Simulation summary

* vanadium antimonate [I41md, #109]: r2SCAN shifted to the HSE06 gap computed absorption threshold measured from the band-gap energy 0.62 eV, optical absorption edge at 10 μm⁻¹ (direct transitions only) 2.39 eV, α_dir(589 nm) 0.00 per μm, ideal solar cell efficiency η (thickness L = 0.5 μm, direct absorption) 11.0 %
* rhombohedral Fe17Gd2: DFT-r2SCAN G-modulus 73.1 GPa, Young's modulus E 186 GPa, Poisson's ratio 0.27, volumetric mass density 7.98 g/cm3, bulk modulus of elasticity 135 GPa, universal anisotropic index 0.02; vs measured: density = 8.024 g/cm³ (Th2Zn17 type, X-ray density)